[r2SCAN] a Si dangling bond (backed by three C) with added O near the interface of nitrided SiO2 on the polar faces of 4H-SiC, 0.7 Å into the 4H-SiC from interface 1, the Si face, (0001), of 4H-SiC against nitrided SiO2 (remark: one site in one model; shallow levels aren't counted; a lower structure may be missing; the passivant also bonds to other atoms): stable charge across the gap of 4H-SiC = -1 e